First-principles data

Task: estimate the MACE-MPA-0 (machine-learned potential) result for Cr1 Pt10 W1 in #139.
Answer: formation enthalpy -0.14 eV per atom

Q: What does MN12-L give for Hg3 Mg1 O4 in #47?
A: The calculated energy band gap is 0.00 eV.

Task: estimate the DD-RSH-CAM result for Al2 Lu1 O6 Y1 in #148.
Answer: calculated direct band gap 8.097 eV

Task: estimate the PET-OMat-S (machine-learned potential) result for CoAuNi in I4mm.
Answer: lowest zone-center optical phonon frequency (negative if imaginary) 104.8 cm-1

Q: What does MACE-MPA-0 (machine-learned potential) give for LaY3Co4 in Imm2?
A: The formation enthalpy is -0.14 eV per atom.

Q: What does DFT (r2SCAN) give for Nb3 Ta4 in #166?
A: The lattice parameter along the a axis is 4.676 angstrom, the length of lattice vector c is 19.99 angstrom, the density is 13.19 g cm⁻³ and the ⟨d$_{NN}$⟩ is 2.837 angstrom.

Q: What does DFT (r2SCAN) give for Cs2 F5 Zn1 in #123 (+1% biaxial strain in the (001) plane)?
A: The mean atomic volume is 21.6 Å^3/atom.

Task: estimate the DFT-PBEsol result for Cs1 In1 O2 in #166.
Answer: hole effective mass m$_h$* harmonically averaged over directions 0.877 m_e, G$_{VRH}$ 43.88 GPa, modulus of elasticity (Hill average) 113.7 GPa, elastic modulus C$_{11}$ 174.0 GPa and elastic modulus C$_{12}$ 73.30 GPa

Task: estimate the MACE-MPA-0 (machine-learned potential) result for Ag4 Ge1 Se6 Si1 in #8.
Answer: lowest zone-center optical phonon frequency (negative if imaginary) 23.87 cm-1

Q: What does hybrid DFT (HSE06) give for Cd1 Se2 Sn1 in #123?
A: The mean atomic volume is 25.0 Å^3/atom.

Task: estimate the hybrid DFT (HSE06) result for C1 N3 Zr4 in #139.
Answer: calculated energy band gap 0.00 eV

Q: What does DFT-PBEsol give for Al1 Cu1 Mg1 Ni1 in #216?
A: The bulk modulus B is 119 GPa.